Computed values

formula	space group	case	theory	remark	result
Ru2Al3	I4/mmm	interstitial C next to a vacancy of Ru	RPBE	not checked against measurements; a lower pair with a displaced host atom isn't counted; only metastable, as the same atoms are lower as a pair	E_f − E_f,min for C sites, Ru-rich limit bounded by zero native defect formation energy 3.51 eV; E_f − E_f,min for C sites, Al-rich limit bounded by zero native defect formation energy 0.77 eV; relative formation energy of C (most stable site = 0) at chemical potentials midway between the two limits 1.81 eV
rhodium silicide RhSi	Pnma	C_Rh-derived rearranged defect	RPBE	not checked against measurements; a host atom left its site as it relaxed	E_f − E_f,min for C sites, Rh-rich limit bounded by zero native defect formation energy 3.26 eV; E_f − E_f,min for C sites, Si-rich limit bounded by zero native defect formation energy 0.00 eV; relative formation energy of C (most stable site = 0) at chemical potentials midway between the two limits 0.46 eV
ruthenium silicide RuSi	Pm-3m	Ru vacancy complexed with the C interstitial	DFT (PBEsol)	not checked against measurements	E_f − E_f,min for C sites, Ru-rich limit bounded by zero native defect formation energy 1.56 eV; E_f − E_f,min for C sites, Si-rich limit bounded by zero native defect formation energy 0.00 eV; relative formation energy of C (most stable site = 0) at chemical potentials midway between the two limits 0.01 eV
TiSi2	Cmcm	C on Si's site, the 4c Si site whose nearest neighbor is Si at 2.38 Å	DFT (PBEsol)	not checked against measurements	E_f − E_f,min for C sites, Si-rich limit bounded by zero native defect formation energy 0.77 eV